DFT results

Task: estimate the r2SCAN meta-GGA result for Mg3 S1 Te3 Zn1 (R3m).
Answer: electron effective mass 0.19 m_e